Simulation summary

Q: What does TASK on r2SCAN geometries give for Tl-substituted 3C-SiC (F-43m) at a doping level of 3.0×10²¹ atoms/cm³ (6.25% of C lattice positions) (periodic dopants in charge state q = 0, undoped lattice parameters from r2SCAN, w/o SOC) (remark: not checked against measurements; the valence band edge is ill-defined)?
A: The calculated band center of the minority-spin Tl p states within the gap relative to E_VBM is 1.62 eV, the calculated E − E_V at the bottom of the minority-spin Tl p gap level is 1.07 eV, the calculated maximum energy of the minority-spin Tl p-derived gap states above the VBM is 2.13 eV, the filling of the minority-spin thallium p level in the gap is 81 % and the Tl-projected weight of the minority-spin Tl p level within the bandgap is 32 %.

Q: What does r2SCAN give for 3C-SiC (F-43m) with Tl on 3.12% of the C sites (1.5×10²¹ cm⁻³) (periodic array of neutral dopants, at the undoped r2SCAN lattice, no spin-orbit coupling) (remark: not checked against measurements)?
A: The calculated band center of the minority-spin Tl p states within the gap relative to E_VBM is 1.86 eV, the calculated E − E_V at the bottom of the minority-spin Tl p gap level is 1.48 eV, the calculated maximum energy of the minority-spin Tl p-derived gap states above the VBM is 2.17 eV, the filling of the minority-spin thallium p level in the gap is 65 % and the Tl-projected weight of the minority-spin Tl p level within the bandgap is 30 %.